Simulation summary

At the r2SCAN+rVV10 level, initially bare W(110), after adsorbing 4.7 I per nm² (0.85 nm² cell) (remark: from a provisional projection) shows an ICOHP(I-W), mean for added I bonded to 3 W of -1.89 eV and a ⟨ICOBI⟩(I–W), added I, CN_W = 3 of 0.34.